Calculated properties

DFT-r2SCAN run on La2Mg4CuAu in Amm2 finished: spectral extent of optical hyperbolicity = 0.00 eV, absorptive part ε_2 of the interband dielectric function averaged from 800 to 2500 nm = 38
DFT-r2SCAN run on DySnGe in Cmcm finished: spectral extent of optical hyperbolicity = 0.00 eV, absorptive part ε_2 of the interband dielectric function averaged from 800 to 2500 nm = 30
r2SCAN+rVV10 run on LaYPSe in R3m finished: spectral extent of optical hyperbolicity = 0.00 eV, absorptive part ε_2 of the interband dielectric function averaged from 800 to 2500 nm = 4.0
DFT-r2SCAN run on bct Sn in I4/mmm finished: spectral extent of optical hyperbolicity = 0.00 eV, absorptive part ε_2 of the interband dielectric function averaged from 800 to 2500 nm = 27
DFT-r2SCAN run on SrMg2Pd in Cmcm finished: spectral extent of optical hyperbolicity = 0.00 eV, absorptive part ε_2 of the interband dielectric function averaged from 800 to 2500 nm = 34
DFT-r2SCAN run on AgAu2Sn6 in C2/m finished: spectral extent of optical hyperbolicity = 0.00 eV, absorptive part ε_2 of the interband dielectric function averaged from 800 to 2500 nm = 62
DFT-r2SCAN run on Mg4Zn3Ga in R-3m finished: spectral extent of optical hyperbolicity = 0.00 eV, absorptive part ε_2 of the interband dielectric function averaged from 800 to 2500 nm = 54
DFT-r2SCAN run on Ca3Ag4Zn4 in C2/m finished: spectral extent of optical hyperbolicity = 0.00 eV, absorptive part ε_2 of the interband dielectric function averaged from 800 to 2500 nm = 42
DFT-r2SCAN run on CaYCu10 in Pmmm finished: spectral extent of optical hyperbolicity = 0.00 eV, absorptive part ε_2 of the interband dielectric function averaged from 800 to 2500 nm = 33
DFT-r2SCAN run on Sr5Mg3 in P4/mmm finished: spectral extent of optical hyperbolicity = 0.00 eV, absorptive part ε_2 of the interband dielectric function averaged from 800 to 2500 nm = 21
DFT-r2SCAN run on RuPt2Al3 in P4/mmm finished: spectral extent of optical hyperbolicity = 0.00 eV, absorptive part ε_2 of the interband dielectric function averaged from 800 to 2500 nm = 23
DFT-r2SCAN run on Ca4Al3Ge in Pmm2 finished: spectral extent of optical hyperbolicity = 0.09 eV, absorptive part ε_2 of the interband dielectric function averaged from 800 to 2500 nm = 17